Calculated properties

Task: estimate the r2SCAN result for Li₂BaZrF₈ [I-4, No. 82].
Answer: enthalpy of formation -3.80 eV atom⁻¹